Calculated properties

crystal  symmetry  case  method  remark  result  experimental value
CsCl-type PdMg  Pm-3m, No. 221  -  r²SCAN  -  bulk modulus K 104 GPa  -
Pt3Fe  Pm-3m, No. 221  in the Co3Fe lattice  GGA-PBE  -  frequency of the lowest Γ-point optical mode (negative values denote imaginary frequencies) 195.9 1/cm  -
BaCdMoWO8  I-4, No. 82  -  r²SCAN  -  calculated bandgap 3.18 eV  -
Sc2Ge2Te5  P-3m1, No. 164  -  PW91  -  directional harmonic mean hole mass ⟨1/m_h*⟩⁻¹ 0.652 m0  -
BaLi2SnSe4  I-42m  -  HSE06@PBE  -  calculated bandgap 2.49 eV  band gap 2.18 eV (tetragonal)
ZrNbCN  P4/mmm, No. 123  -  WC  doubtful: it includes the strain energy of another functional's geometry  heat of formation -1.24 eV per atom  -
HfZrGe2O8  I-4m2, No. 119  -  GGA-PBEsol  -  average electron effective mass 0.50 m0  -
TeI  -  sheet, +0.75% biaxial strain in its plane  WC  -  ionization potential 5.40 eV  -
Sc4AlN5  I4/mmm  -  GGA-PBE  -  D_calc 4.169 g/cm³; average nearest-neighbor distance ⟨d_NN⟩ 2.150 Å; lattice constant a 3.159 Å; c-axis length 22.11 Å; mean distance between the aluminum site and the 6 closest atoms 2.181 Å  -
Pd4Se3S5  R3, No. 146  -  GGA-PBEsol  -  heat of formation -0.28 eV per atom  -
CsLiSnN2  P-4m2, No. 115  (001) plane strained biaxially by +0.5%  PBEsol+D3(BJ)  -  average electron effective mass 0.21 m0  -
CdSiCTe  P3m1  -  DFT-LDA  -  average DOS within approximately ±0.2 eV of the Fermi level 0.275 states/eV per atom; Fermi-surface average of v_F 3.424 10⁵ m/s  -